[r²SCAN+rVV10//rev-vdW-DF2] CH3O adsorbed on Ru(0001) precovered with 1.3 dmbd per nm², 1.59 nm² cell, dmbd: 2,3-dimethylbutadiene (remark: the same calculation in rev-vdW-DF2 missed its lab check on clean surfaces; the clean surface's cell may differ in width): change in adsorption energy relative to the clean surface (positive = weaker binding) = 0.15 eV
[rev-vdW-DF2//r²SCAN+rVV10] F/Si(111), coverage 1.3 F nm⁻², adsorbed on the clean 2×2 adatom/rest-atom reconstruction, removal of one surface atom as SiF(g), 1.53 nm² cell (remark: not checked against measurements; an upper bound): energy required for removal at the least strongly held site found, any ligands being taken from the surface = 4.38 eV
[rev-vdW-DF2] atomic N on the stepped Rh(211) surface, the most weakly bound atom of an adsorbed layer of 5.6 N atoms/nm² (4 per cell), with the others left on the surface, most stable site (remark: metastable, as a structure with two adatoms bonded lies lower): z(N) − z(top atoms of clean surface) = 0.09 angstrom, N–Rh NN distance = 2.02 angstrom, d(N–N) to the nearest other atom of the adlayer = 3.83 angstrom, net Bader charge of N = -0.78 e
[PBEsol with spin-orbit coupling] 1L GaInS3 (α-In2Se3 prototype, bottom→top S-Ga-S-In-S), relaxed from a polar start, fourfold metal below and sixfold above (remark: not checked against measurements): vacuum-aligned VBM at Γ (upper-side vacuum) = -6.808 eV, conduction band minimum at Γ relative to the top vacuum level = -5.911 eV
[r²SCAN] interstitial-type O defect near the boundary of non-crystalline La2O3 on non-crystalline SiO2, 5.3 Å into the amorphous La2O3 from interface 1, bonded to 3 La + 1 O at charge +2, bonded to 4 La at charge -2 (remark: one site in one model; a metastable level in HSE06; the same calculation in HSE06 missed its lab check): (+2/+1) charge transition level above the VBM of amorphous La2O3 = 1.09 eV, (+1/0) charge transition level above the VBM of amorphous La2O3 = 0.14 eV
[PBEsol ΔSCF on r²SCAN+rVV10 geometries] aminated (001) surface of monoclinic HfO2 with 3.8 bridging NH2 and 3.8 bridging OH groups per nm², O atom (in ClMoO2; bonded to Mo) of the adsorbed product of the step N-H* + MoO2Cl2 → N-MoO2Cl* + HCl, coverage 0.95 per nm² (remark: its lab check passed, but had no case like this; the surface is metastable, as it has a lower form; the product may have lower forms): O 1s relative binding energy (substrate line set to zero) = 0.57 eV
[HSE06] w-aluminum nitride, C(N)-Ge(Al), charge +1, spin 1/2, about Cs symmetry, nucleus: N with 4 Al at 1.88 to 1.93 Å, 3.09 Å from the atom with the most spin: isotropic ¹⁴N hfcc = 6.16 MHz, ¹⁴N anisotropic hyperfine constant b (A∥ = a + 2b) = 3.37 MHz, e²Qq/h (¹⁴N) = 0.48 MHz, asymmetry parameter of the electric-field-gradient (EFG) tensor = 0.34, local spin population from Voronoi analysis = 0.061 electrons, site-projected net spin of s character (PAW sphere) = 0.003 electrons
[r²SCAN ΔSCF on r²SCAN+rVV10 geometries] bare Cu(110), surface Cu atom (bonded to H and 7 Cu; 0.1 Å above the adsorbate-free surface's top heavy atom; one of 2 alike) beside the adsorbed product of the step NH3 → NH2* + H* (NH3 dissociates at a bond to H), coverage 0.93 per nm² (remark: the product may have lower forms): BE(Cu 2p3/2) relative to the Fermi edge with single-line experimental calibration = 932.57 eV, Cu 2p3/2 relative binding energy (substrate line set to zero) = -0.23 eV, initial-state contribution to the Cu 2p3/2 core-level shift relative to the substrate peak = -0.33 eV, ΔBE_final(Cu 2p3/2) vs. substrate peak = 0.10 eV